Within PBE0-D3(BJ), the gas-phase reaction WF6 + NH3 → WF5(NH2) + HF is found to have an imaginary frequency of the transition state (absolute value) of 165 1/cm, a N-H distance of the breaking bond at the TS of 1.538 angstrom, a W-F distance of the breaking bond at the TS of 2.483 angstrom, an interatomic distance between fluorine and hydrogen in the transition state, for the bond that forms of 0.993 angstrom and an interatomic distance between tungsten and nitrogen in the transition state, for the bond that forms of 2.043 angstrom.

Within PBE0-D3(BJ), the gas-phase reaction AlEt2Cl + NH3 → AlEtCl(NH2) + C2H6 is found to have an imaginary frequency of the transition state (absolute value) of 1444 1/cm, a N-H distance of the breaking bond at the TS of 1.330 angstrom, an Al-C distance of the breaking bond at the TS of 2.150 angstrom, an interatomic distance between carbon and hydrogen in the transition state, for the bond that forms of 1.440 angstrom and an interatomic distance between aluminum and nitrogen in the transition state, for the bond that forms of 1.902 angstrom.

the gas-phase reaction PH2(NEt2) → PH2(NHEt) + C2H4 was studied in PBE0-D3(BJ), where its imaginary frequency of the transition state (absolute value) equals 1061 1/cm, its C-H distance of the breaking bond at the TS equals 1.724 angstrom, its N-C distance of the breaking bond at the TS equals 1.606 angstrom and its interatomic distance between nitrogen and hydrogen in the transition state, for the bond that forms equals 1.138 angstrom.

Within PBE0-D3(BJ), the gas-phase reaction Hf(MeCp)2Me(OMe) + NH3 → Hf(MeCp)Me(NH2)(OMe) + MeCpH is found to have an imaginary frequency of the transition state (absolute value) of 754 1/cm, a N-H distance of the breaking bond at the TS of 1.497 angstrom, a Hf-C distance of the breaking bond at the TS of 3.953 angstrom, an interatomic distance between carbon and hydrogen in the transition state, for the bond that forms of 1.269 angstrom and an interatomic distance between hafnium and nitrogen in the transition state, for the bond that forms of 2.160 angstrom.

Within PBE0-D3(BJ), the gas-phase reaction InH2(tBu) → InH3 + Me2C=CH2 is found to have an imaginary frequency of the transition state (absolute value) of 989 1/cm, a C-H distance of the breaking bond at the TS of 1.639 angstrom, an In-C distance of the breaking bond at the TS of 2.383 angstrom and an interatomic distance between indium and hydrogen in the transition state, for the bond that forms of 1.863 angstrom.

the gas-phase reaction TiH(OMe)3 → Ti(OMe)2 + MeOH was studied in PBE0-D3(BJ), where its imaginary frequency of the transition state (absolute value) equals 1183 1/cm, its Ti-H distance of the breaking bond at the TS equals 1.872 angstrom, its Ti-O distance of the breaking bond at the TS equals 1.953 angstrom and its interatomic distance between oxygen and hydrogen in the transition state, for the bond that forms equals 1.185 angstrom.

the gas-phase reaction Ti(OEt)4 + H2S → Ti(OEt)3(SH) + EtOH was studied in PBE0-D3(BJ), where its imaginary frequency of the transition state (absolute value) equals 864 1/cm, its S-H distance of the breaking bond at the TS equals 1.596 angstrom, its Ti-O distance of the breaking bond at the TS equals 1.955 angstrom, its interatomic distance between oxygen and hydrogen in the transition state, for the bond that forms equals 1.238 angstrom and its interatomic distance between titanium and sulfur in the transition state, for the bond that forms equals 2.916 angstrom.

the gas-phase reaction Ti(MeCp)(OiPr)3 → Ti(MeCp)H(OiPr)2 + Me2CO was studied in PBE0-D3(BJ), where its imaginary frequency of the transition state (absolute value) equals 211 1/cm, its C-H distance of the breaking bond at the TS equals 1.908 angstrom, its Ti-O distance of the breaking bond at the TS equals 2.552 angstrom and its interatomic distance between titanium and hydrogen in the transition state, for the bond that forms equals 1.743 angstrom.

the gas-phase reaction SiPh(OMe)3 + NH3 → Si(NH2)(OMe)3 + C6H6 was studied in PBE0-D3(BJ), where its imaginary frequency of the transition state (absolute value) equals 1300 1/cm, its N-H distance of the breaking bond at the TS equals 1.215 angstrom, its Si-C distance of the breaking bond at the TS equals 2.343 angstrom, its interatomic distance between carbon and hydrogen in the transition state, for the bond that forms equals 1.468 angstrom and its interatomic distance between silicon and nitrogen in the transition state, for the bond that forms equals 1.848 angstrom.

the gas-phase reaction AlH2(CH2CHCH2) → AlH + CH3CHCH2 was studied in PBE0-D3(BJ), where its magnitude of the imaginary frequency at the transition state equals 938 1/cm, its length of the breaking Al-C bond in the transition state equals 2.385 angstrom, its length of the breaking Al-H bond in the transition state equals 1.689 angstrom and its C-H separation at the saddle point for the nascent bond equals 1.488 angstrom.

Within PBE0-D3(BJ), the gas-phase reaction NbCl5 + H2 → NbHCl4 + HCl is found to have an imaginary frequency of the transition state (absolute value) of 290 1/cm, a breaking H-H bond length in the transition state of 1.062 angstrom, a Nb-Cl distance of the breaking bond at the TS of 2.742 angstrom, an interatomic distance between chlorine and hydrogen in the transition state, for the bond that forms of 1.475 angstrom and an interatomic distance between niobium and hydrogen in the transition state, for the bond that forms of 1.832 angstrom.

the gas-phase reaction Si(NMe2)3(OtBu) → Si(NMe2)3(OH) + Me2C=CH2 was studied in PBE0-D3(BJ), where its imaginary frequency of the transition state (absolute value) equals 1395 1/cm, its C-H distance of the breaking bond at the TS equals 1.258 angstrom, its O-C distance of the breaking bond at the TS equals 2.172 angstrom and its interatomic distance between oxygen and hydrogen in the transition state, for the bond that forms equals 1.398 angstrom.